First-principles data

Within HSE, TlCaIO6 (P-31c) is found to have a computed minimum direct band gap of 3.34 eV, a computed band gap with SOC of 3.30 eV and a computed SOC-corrected minimum direct gap of 3.32 eV.